Computed values

NH-covered Mo(111), 1.2 nm² surface supercell | optB88-vdW//rev-vdW-DF2 (remark: the surface itself rearranges) | mean reaction energy per adsorbate for forming the adlayer from NH₃(g) and H₂(g), at 9.2 nm⁻²: -0.87 eV | mean reaction energy per adsorbate for forming the adlayer from NH₃(g) and H₂(g), at 11.6 nm⁻²: -0.78 eV | mean reaction energy per adsorbate for forming the adlayer from NH₃(g) and H₂(g), at 12.5 nm⁻²: -0.68 eV | mean reaction energy per adsorbate for forming the adlayer from NH₃(g) and H₂(g), at 17.5 nm⁻²: -0.29 eV | mean reaction energy per adsorbate for forming the adlayer from NH₃(g) and H₂(g), at 19.1 nm⁻²: -0.17 eV
an adlayer of atomic Cl on Al-terminated RuAl(100), 1.07 nm² cell | optB88-vdW//rev-vdW-DF2 (remark: not checked against measurements) | integral formation energy per adsorbate at 0.9 nm⁻², referred to gaseous Cl₂: -2.88 eV | integral formation energy per adsorbate at 3.7 nm⁻², referred to gaseous Cl₂: -2.72 eV | integral formation energy per adsorbate at 5.6 nm⁻², referred to gaseous Cl₂: -2.62 eV | integral formation energy per adsorbate at 7.4 nm⁻², referred to gaseous Cl₂: -2.55 eV | integral formation energy per adsorbate at 9.3 nm⁻², referred to gaseous Cl₂: -2.33 eV | integral formation energy per adsorbate at 10.2 nm⁻², referred to gaseous Cl₂: -2.15 eV
an adlayer of OH on Al/Co-terminated CoAl(110), 0.91 nm² cell | optB88-vdW//rev-vdW-DF2 (remark: not checked against measurements; the surface itself rearranges; the program warned about an electronic state) | mean reaction energy per adsorbate for forming the adlayer from H₂O(g) and H₂(g), at 13.2 nm⁻²: -1.00 eV
an adlayer of CHC on Si-terminated tetragonal MoSi2(112), 1.24 nm² cell | rev-vdW-DF2 (remark: not checked against measurements; the surface itself rearranges; at best metastable in rev-vdW-DF2; a forced packing, past saturation) | mean reaction energy per adsorbate for forming the adlayer from CH₄(g) and H₂(g), at 12.9 nm⁻²: 3.80 eV
an adlayer of NH on Si-terminated IrSi(011) (axes b < a < c), 1.57 nm² cell | r²SCAN+rVV10//rev-vdW-DF2 (remark: not checked against measurements; the surface itself rearranges; at best metastable in rev-vdW-DF2; the thin slab's top layer has slid) | mean reaction energy per adsorbate for forming the adlayer from NH₃(g) and H₂(g), at 17.8 nm⁻²: 0.79 eV
N(CH₃)₂-covered Si-terminated CoSi₂(111), 1.12 nm² surface supercell | optB88-vdW//rev-vdW-DF2 (remark: not checked against measurements) | average formation energy ΔE_form per adsorbed species at 0.9 adsorbates/nm², with gaseous CH₄, NH₃ and H₂ as references: 0.93 eV | average formation energy ΔE_form per adsorbed species at 1.8 adsorbates/nm², with gaseous CH₄, NH₃ and H₂ as references: 0.97 eV | average formation energy ΔE_form per adsorbed species at 2.7 adsorbates/nm², with gaseous CH₄, NH₃ and H₂ as references: 1.01 eV | average formation energy ΔE_form per adsorbed species at 3.6 adsorbates/nm², with gaseous CH₄, NH₃ and H₂ as references: 1.04 eV | average formation energy ΔE_form per adsorbed species at 4.5 adsorbates/nm², with gaseous CH₄, NH₃ and H₂ as references: 1.16 eV | average formation energy ΔE_form per adsorbed species at 5.4 adsorbates/nm², with gaseous CH₄, NH₃ and H₂ as references: 1.36 eV
CH₃O-covered Ru(10-15), 1.35 nm² surface supercell | r²SCAN+rVV10//rev-vdW-DF2 | average formation energy ΔE_form per adsorbed species at 0.7 adsorbates/nm², with gaseous CH₄, H₂O and H₂ as references: -0.05 eV | average formation energy ΔE_form per adsorbed species at 3.0 adsorbates/nm², with gaseous CH₄, H₂O and H₂ as references: -0.04 eV | average formation energy ΔE_form per adsorbed species at 4.4 adsorbates/nm², with gaseous CH₄, H₂O and H₂ as references: 0.11 eV | average formation energy ΔE_form per adsorbed species at 5.9 adsorbates/nm², with gaseous CH₄, H₂O and H₂ as references: 0.19 eV | average formation energy ΔE_form per adsorbed species at 6.6 adsorbates/nm², with gaseous CH₄, H₂O and H₂ as references: 0.26 eV | average formation energy ΔE_form per adsorbed species at 8.9 adsorbates/nm², with gaseous CH₄, H₂O and H₂ as references: 0.44 eV
I-adatom-covered ε-TaN(10-11) (N-terminated), 1.12 nm² surface supercell | rev-vdW-DF2 (remark: not checked against measurements) | integral formation energy per adsorbate at 6.3 nm⁻², referred to gaseous I2: -2.01 eV
an adlayer of atomic F on Al-terminated Al3Ta(110), 1.4 nm² cell | rev-vdW-DF2 (remark: not checked against measurements; the surface itself rearranges; at best metastable in rev-vdW-DF2; lies above a mixture of thinner and denser layers in rev-vdW-DF2; may be far too high, as forms that rebuild the surface were set aside) | integral formation energy per adsorbate at 17.2 nm⁻², referred to gaseous F₂: -4.27 eV
an adlayer of SiF on Ir(111), 1.03 nm² cell | RPBE//rev-vdW-DF2 | average formation energy ΔE_form per adsorbed species at 1.0 adsorbates/nm², with gaseous HF, SiH₄ and H₂ as references: -2.77 eV | average formation energy ΔE_form per adsorbed species at 3.9 adsorbates/nm², with gaseous HF, SiH₄ and H₂ as references: -2.68 eV | average formation energy ΔE_form per adsorbed species at 5.8 adsorbates/nm², with gaseous HF, SiH₄ and H₂ as references: -2.59 eV | average formation energy ΔE_form per adsorbed species at 7.8 adsorbates/nm², with gaseous HF, SiH₄ and H₂ as references: -2.41 eV | average formation energy ΔE_form per adsorbed species at 9.7 adsorbates/nm², with gaseous HF, SiH₄ and H₂ as references: -2.19 eV | average formation energy ΔE_form per adsorbed species at 10.7 adsorbates/nm², with gaseous HF, SiH₄ and H₂ as references: -2.00 eV
CH₃C on Ti₅Si₃(0001) with mixed Si/Ti termination, 1.44 nm² surface supercell | optB88-vdW//rev-vdW-DF2 (remark: not checked against measurements; its magnetic state may differ from rev-vdW-DF2's; the program warned about an electronic state) | mean reaction energy per adsorbate for forming the adlayer from CH₄(g) and H₂(g), at 2.8 nm⁻²: 0.96 eV | mean reaction energy per adsorbate for forming the adlayer from CH₄(g) and H₂(g), at 5.6 nm⁻²: 1.35 eV | mean reaction energy per adsorbate for forming the adlayer from CH₄(g) and H₂(g), at 6.9 nm⁻²: 1.50 eV | mean reaction energy per adsorbate for forming the adlayer from CH₄(g) and H₂(g), at 8.3 nm⁻²: 1.64 eV | mean reaction energy per adsorbate for forming the adlayer from CH₄(g) and H₂(g), at 9.0 nm⁻²: 1.80 eV
an adlayer of atomic C on Si-terminated NiSi2(111), 1.15 nm² cell | optB88-vdW//rev-vdW-DF2 (remark: not checked against measurements; the surface itself rearranges; lies above a mixture of thinner and denser layers in rev-vdW-DF2) | mean reaction energy per adsorbate for forming the adlayer from CH₄(g) and H₂(g), at 3.5 nm⁻²: 2.81 eV
C-covered θ-CuAl₂(001) surface with Al termination (atomic C adlayer), 1.46 nm² surface supercell | RPBE//rev-vdW-DF2 (remark: not checked against measurements) | mean reaction energy per adsorbate for forming the adlayer from CH₄(g) and H₂(g), at 0.7 nm⁻²: 2.09 eV
adlayer of atomic Ru on Ru/Si-terminated CsCl-type RuSi(110), 0.97 nm² surface supercell | r²SCAN+rVV10//rev-vdW-DF2 (remark: not checked against measurements; the surface itself rearranges; lies above a mixture of thinner and denser layers in rev-vdW-DF2; may include the slab's own magnetism; the program warned about an electronic state) | average formation energy per adsorbate at a coverage of 10.3 nm⁻², relative to bulk Ru: 1.10 eV
atomic H adlayer on Al-terminated Al₃Ti(110), 1.4 nm² surface supercell | rev-vdW-DF2 (remark: not checked against measurements) | integral formation energy per adsorbate at 15.0 nm⁻², referred to gaseous H₂: -0.10 eV | integral formation energy per adsorbate at 17.1 nm⁻², referred to gaseous H₂: -0.11 eV | integral formation energy per adsorbate at 21.4 nm⁻², referred to gaseous H₂: -0.09 eV
γ-TiAl(110) (Al termination) with a CH₃O adlayer, 1.37 nm² surface supercell | RPBE//rev-vdW-DF2 (remark: not checked against measurements) | average formation energy ΔE_form per adsorbed species at 0.7 adsorbates/nm², with gaseous CH₄, H₂O and H₂ as references: 0.47 eV | average formation energy ΔE_form per adsorbed species at 2.9 adsorbates/nm², with gaseous CH₄, H₂O and H₂ as references: 0.55 eV | average formation energy ΔE_form per adsorbed species at 4.4 adsorbates/nm², with gaseous CH₄, H₂O and H₂ as references: 0.53 eV | average formation energy ΔE_form per adsorbed species at 8.8 adsorbates/nm², with gaseous CH₄, H₂O and H₂ as references: 0.71 eV
CH₃O on Al₃Sc(111) with mixed Al/Sc termination, 1.16 nm² surface supercell | optB88-vdW//rev-vdW-DF2 (remark: not checked against measurements; the surface itself rearranges; at best metastable in rev-vdW-DF2) | average formation energy ΔE_form per adsorbed species at 11.2 adsorbates/nm², with gaseous CH₄, H₂O and H₂ as references: -0.17 eV
SiH-covered Ni(111), 0.85 nm² surface supercell | RPBE//rev-vdW-DF2 (remark: not checked against measurements) | mean reaction energy per adsorbate for forming the adlayer from SiH₄(g) and H₂(g), at 1.2 nm⁻²: -0.75 eV | mean reaction energy per adsorbate for forming the adlayer from SiH₄(g) and H₂(g), at 4.7 nm⁻²: -0.80 eV | mean reaction energy per adsorbate for forming the adlayer from SiH₄(g) and H₂(g), at 7.1 nm⁻²: -0.80 eV | mean reaction energy per adsorbate for forming the adlayer from SiH₄(g) and H₂(g), at 9.4 nm⁻²: -0.81 eV | mean reaction energy per adsorbate for forming the adlayer from SiH₄(g) and H₂(g), at 11.8 nm⁻²: -0.63 eV | mean reaction energy per adsorbate for forming the adlayer from SiH₄(g) and H₂(g), at 18.9 nm⁻²: 0.25 eV
O adlayer on the mixed Hf/N-terminated HfN(100) surface, 1.03 nm² surface supercell | RPBE//rev-vdW-DF2 (remark: not checked against measurements; the surface itself rearranges; the program warned about an electronic state) | integral formation energy per adsorbate at 3.9 nm⁻², referred to gaseous O₂: -3.54 eV
layer of NH₂ adsorbed on the silicon-terminated (210) face of HfSi (indexed with b < c < a), 1.07 nm² surface supercell | optB88-vdW//rev-vdW-DF2 (remark: not checked against measurements; the surface itself rearranges) | mean reaction energy per adsorbate for forming the adlayer from NH₃(g) and H₂(g), at 9.4 nm⁻²: -0.64 eV
atomic C adlayer on the Si-terminated ZrSi₂(021) surface (c < a < b), 0.92 nm² surface supercell | RPBE//rev-vdW-DF2 (remark: not checked against measurements; the surface itself rearranges; lies above a mixture of thinner and denser layers in rev-vdW-DF2) | mean reaction energy per adsorbate for forming the adlayer from CH₄(g) and H₂(g), at 6.6 nm⁻²: 2.24 eV
C/PtSi(011), Si-terminated, axes b < a < c, 1.58 nm² surface supercell | optB88-vdW//rev-vdW-DF2 (remark: not checked against measurements) | mean reaction energy per adsorbate for forming the adlayer from CH₄(g) and H₂(g), at 0.6 nm⁻²: 3.41 eV | mean reaction energy per adsorbate for forming the adlayer from CH₄(g) and H₂(g), at 2.5 nm⁻²: 3.12 eV | mean reaction energy per adsorbate for forming the adlayer from CH₄(g) and H₂(g), at 5.1 nm⁻²: 3.10 eV
an adlayer of CHC on Si-terminated NbSi2(10-12), 1.53 nm² cell | r²SCAN+rVV10//rev-vdW-DF2 (remark: not checked against measurements; the surface itself rearranges; lies above a mixture of thinner and denser layers in rev-vdW-DF2) | mean reaction energy per adsorbate for forming the adlayer from CH₄(g) and H₂(g), at 9.8 nm⁻²: 3.54 eV
an adlayer of atomic C on Si-terminated C54-TiSi2(111), 1.36 nm² cell | rev-vdW-DF2 (remark: not checked against measurements; the surface itself rearranges; at best metastable in rev-vdW-DF2; lies above a mixture of thinner and denser layers in rev-vdW-DF2) | mean reaction energy per adsorbate for forming the adlayer from CH₄(g) and H₂(g), at 11.0 nm⁻²: 2.06 eV